When α-quartz SiO₂(0001) (9.7 geminal silanols per nm²) with adsorbed OH (molecularly adsorbed at 0.70 per nm²) is calculated with r2SCAN+rVV10, the O-H(surf)···O hydrogen bond length (shortest, H···O) is 1.69 Å and the maximum adsorption-induced O–H bond length change is 0.023 Å.